Calculated properties

- reaction CCC* → C2* + C* on Al-terminated D023-ZrAl3(110): rev-vdW-DF2 (remark: this method missed its lab check; the surface itself rearranges) forward barrier E<sub>a</sub>,fwd, referenced to the adsorbed reactant 2.18 eV
- elementary step SiICH3* → SiCH3* + I* on the Si-terminated (210) surface of HfSi (cell with b < c < a): optB88-vdW//rev-vdW-DF2 (remark: the same calculation in rev-vdW-DF2 missed its lab check; the top lies below the separated reactants or products) forward barrier E<sub>a</sub>,fwd, referenced to the adsorbed reactant 0.17 eV
- the reaction NiCl2* → NiCl* + Cl* on Ni-terminated δ-Ni2Si(100) (axes b < a < c) precovered with 11.5 H per nm², 1.05 nm² cell: RPBE//rev-vdW-DF2 forward barrier E<sub>a</sub>,fwd, referenced to the adsorbed reactant 0.32 eV, E<sub>TS</sub> relative to the gas-phase reactant -1.12 eV, E<sub>TS</sub>(covered) − E<sub>TS</sub>(clean), both relative to the gas phase 1.40 eV
- reaction Ni(iPr-amd)2* → Ni(CH3CH(CH3)NC(CH2)NCH(CH3)CH3)(iPr-amd)* + H* on Ni/Si-terminated NiSi(111) precovered with 2.6 H per nm², 1.54 nm² cell, iPr-amd: N,N'-diisopropylacetamidinate: optB88-vdW//rev-vdW-DF2 (remark: the same calculation in rev-vdW-DF2 missed its lab check on clean surfaces' barriers; the layer rearranges into a higher form than its reference, and a lower one may exist; the barrier may be far too high, as the path may not begin at the reactant's lowest pose) forward barrier E<sub>a</sub>,fwd, referenced to the adsorbed reactant 1.73 eV
- CH<sub>3</sub>OH(a) → CH<sub>3</sub>(a) + OH(a) on Mo(110) precovered with 2.9 × 10¹⁴ (CH<sub>3</sub>)<sub>3</sub>CN/cm², 1.75 nm² cell: RPBE//rev-vdW-DF2 (remark: a structure isn't fully relaxed; a lower path, on which other bonds change too, may exist; the reactant is unbound in this method, so this means little) forward barrier E<sub>a</sub>,fwd, referenced to the adsorbed reactant 1.21 eV
- reaction Ni(CH2CHCH2)(Cp)* → Ni(Cp)* + CH2CHCH2* on Si-terminated NiSi2(111) precovered with 5.2 H per nm², 1.15 nm² cell: rev-vdW-DF2 (remark: this method missed its lab check on clean surfaces' barriers; the layer rearranges into a higher form than its reference, and a lower one may exist; DFT didn't follow the whole path) forward barrier E<sub>a</sub>,fwd, referenced to the adsorbed reactant 0.52 eV, E<sub>TS</sub> relative to the gas-phase reactant -1.03 eV, E<sub>TS</sub>(covered) − E<sub>TS</sub>(clean), both relative to the gas phase 0.38 eV
- surface reaction CH<sub>3</sub>CH* → CH<sub>3</sub>* + CH* on C54 TiSi<sub>2</sub>(131) (Si/Ti termination, a < b < c setting): optB88-vdW//rev-vdW-DF2 (remark: the same calculation in rev-vdW-DF2 missed its lab check) forward barrier E<sub>a</sub>,fwd, referenced to the adsorbed reactant 1.26 eV
- reaction Co(acac)2* → Co(CH3C(O)CHC(CH2)O)(acac)* + H* on Co/Si-terminated CoSi(100) precovered with 10.2 H per nm², 1.56 nm² cell, acac: acetylacetonate: r2SCAN+rVV10//rev-vdW-DF2 (remark: the same calculation in rev-vdW-DF2 missed its lab check on clean surfaces' barriers; the slab's lower magnetic state isn't used; may be bound too weakly, as this method favours another spin) forward barrier E<sub>a</sub>,fwd, referenced to the adsorbed reactant 1.40 eV, E<sub>TS</sub> relative to the gas-phase reactant -0.08 eV, E<sub>TS</sub>(covered) − E<sub>TS</sub>(clean), both relative to the gas phase 2.18 eV
- bond scission in Mo(NH<sub>3</sub>)(PF<sub>3</sub>)<sub>4</sub>* to give Mo(PF<sub>3</sub>)<sub>4</sub>* and NH<sub>3</sub>* on a β-Mo<sub>2</sub>N(001) slab terminated by Mo and N atoms: r2SCAN+rVV10//rev-vdW-DF2 (remark: the same calculation in rev-vdW-DF2 missed its lab check; further bonds break past the saddle) forward barrier E<sub>a</sub>,fwd, referenced to the adsorbed reactant 0.35 eV
- HCN* → CN* + H* on the Al-terminated NiAl(100) surface: rev-vdW-DF2 (remark: this method missed its lab check) forward barrier E<sub>a</sub>,fwd, referenced to the adsorbed reactant 1.22 eV, E<sub>TS</sub> relative to the gas-phase reactant -1.23 eV
- decomposition of AlCl3* to AlCl2* + Cl* over Al/Ir-terminated IrAl(110) in the presence of preadsorbed atomic fluorine (9.8 atoms/nm²), 1.02 nm² cell: optB88-vdW//rev-vdW-DF2 (remark: the same calculation in rev-vdW-DF2 missed its lab check on clean surfaces' barriers; the surface itself rearranges; the layer rearranges into a lower form than its reference; an adsorbed state may be short-lived; it may split as it lands; the layer has a lower arrangement that the search missed; counts from the reactant's rearranged layer; the search may have missed a lower arrangement of the layer; may include a further rebuilding of the surface) forward barrier E<sub>a</sub>,fwd, referenced to the adsorbed reactant 0.07 eV
- Cl–H bond scission of HCl* to Cl* + H* over Ni(111): optB88-vdW//rev-vdW-DF2 (remark: the same calculation in rev-vdW-DF2 missed its lab check; the path may rise further; only an estimate, as no saddle converged) forward barrier E<sub>a</sub>,fwd, referenced to the adsorbed reactant 0.05 eV, E<sub>TS</sub> relative to the gas-phase reactant -0.21 eV
- the reaction CH3CHCH2* → CH3CCH2* + H* on Al-terminated Ni2Al3(10-11): rev-vdW-DF2 (remark: this method missed its lab check) forward barrier E<sub>a</sub>,fwd, referenced to the adsorbed reactant 1.23 eV, E<sub>TS</sub> relative to the gas-phase reactant -0.34 eV
- reaction cod* → cyclo[CCH2CH2CHCHCH2CH2CH]* + H* on Al/Cu-terminated θ-CuAl2(101), cod: 1,5-cyclooctadiene: optB88-vdW//rev-vdW-DF2 (remark: the same calculation in rev-vdW-DF2 missed its lab check) forward barrier E<sub>a</sub>,fwd, referenced to the adsorbed reactant 1.13 eV, E<sub>TS</sub> relative to the gas-phase reactant 0.36 eV
- reaction Ru(CH2CHCHCH2)(PhEt)* → Ru(PhEt)* + CH2CHCHCH2* on Ru(0001) precovered with 7.5 NH per nm², 1.59 nm² cell, PhEt: ethylbenzene: optB88-vdW//rev-vdW-DF2 (remark: the same calculation in rev-vdW-DF2 missed its lab check on clean surfaces' barriers; an adsorbate's ring lies on the surface, and has nearly left its metal; the layer has a lower arrangement that the search missed; the barrier may be far too high, as the path may not begin at the reactant's lowest pose; a lower path may have been missed; only an estimate, as no saddle converged) forward barrier E<sub>a</sub>,fwd, referenced to the adsorbed reactant 1.69 eV
- reaction SiOC(CH3)(CHC(CH3)(O))* → acac* + Si* on Sc/Si-terminated ScSi(010) (axes c < a < b), acac: acetylacetonate: r2SCAN+rVV10//rev-vdW-DF2 (remark: the same calculation in rev-vdW-DF2 missed its lab check) forward barrier E<sub>a</sub>,fwd, referenced to the adsorbed reactant 0.22 eV
- the reaction CCHCO* → CCHC* + O* on Ir(100): RPBE//rev-vdW-DF2 forward barrier E<sub>a</sub>,fwd, referenced to the adsorbed reactant 1.54 eV
- the reaction MoOCl4* → MoCl4* + O* on Si-terminated tetragonal MoSi2(112) precovered with 16.9 Si per nm², 1.24 nm² cell: optB88-vdW//rev-vdW-DF2 (remark: the same calculation in rev-vdW-DF2 missed its lab check on clean surfaces' barriers; the surface itself rearranges; the layer rearranges into a lower form than its reference; the layer has a lower arrangement that the search missed; counts from the reactant's rearranged layer; only an estimate, as no saddle converged) forward barrier E<sub>a</sub>,fwd, referenced to the adsorbed reactant 0.21 eV, reverse E<sub>a</sub> relative to isolated adsorbed products 1.70 eV
- reaction Hf(HCl)CpNCl* → HfCpNCl* + HCl* on Hf/N-terminated HfN(100): RPBE//rev-vdW-DF2 (remark: an earlier saddle may be higher; a reactant or product has no intact minimum; the top lies below the separated reactants or products) forward barrier E<sub>a</sub>,fwd, referenced to the adsorbed reactant -0.16 eV
- the reaction RuF4* → RuF3* + F* on Al-terminated RuAl(100) precovered with 7.4 C per nm², 1.07 nm² cell: RPBE//rev-vdW-DF2 (remark: the surface itself rearranges; the layer rearranges into a lower form than its reference; the layer has a lower arrangement that the search missed; counts from the reactant's rearranged layer; the search may have missed a lower arrangement of the layer; further bonds break past the saddle) forward barrier E<sub>a</sub>,fwd, referenced to the adsorbed reactant 0.28 eV
- decomposition step of surface-bound cyclic CH<sub>2</sub>CH<sub>2</sub>CH<sub>2</sub>CH<sub>2</sub>CH<sub>2</sub>CH<sub>2</sub>CH<sub>2</sub>CH<sub>2</sub> to cyclic CH<sub>2</sub>CH<sub>2</sub>CH<sub>2</sub>CH<sub>2</sub>CH<sub>2</sub>CH<sub>2</sub>CH<sub>2</sub>CH plus adsorbed H on Pt(111): RPBE//rev-vdW-DF2 (remark: the reactant is unbound in this method, so this means little) forward barrier E<sub>a</sub>,fwd, referenced to the adsorbed reactant 0.95 eV
- scission of surface-bound CCHCHCC into surface-bound CHCHC and C2 on the Si/Ti termination of Ti<sub>5</sub>Si<sub>3</sub>(0001): RPBE//rev-vdW-DF2 (remark: the program warned about an electronic state) forward barrier E<sub>a</sub>,fwd, referenced to the adsorbed reactant 1.03 eV
- reaction Pt(CH2CHCH2)2* → Pt(CH2CHCH2)(CH2CHCH)* + H* on Si-terminated PtSi(011) (axes b < a < c) precovered with 2.5 H per nm², 1.58 nm² cell: rev-vdW-DF2 (remark: this method missed its lab check on clean surfaces' barriers; the barrier may be too low, as DFT didn't follow the whole path) forward barrier E<sub>a</sub>,fwd, referenced to the adsorbed reactant 0.90 eV, E<sub>TS</sub> relative to the gas-phase reactant -2.86 eV, E<sub>TS</sub>(covered) − E<sub>TS</sub>(clean), both relative to the gas phase 0.05 eV
- the reaction Al(CH3)3Cl* → Al(CH3)3* + Cl* on Al/Cu-terminated η2-CuAl(001) (axes b < c < a): r2SCAN+rVV10//rev-vdW-DF2 (remark: the same calculation in rev-vdW-DF2 missed its lab check; the saddle has no imaginary mode on a rigid slab; an earlier saddle may be higher) forward barrier E<sub>a</sub>,fwd, referenced to the adsorbed reactant 0.05 eV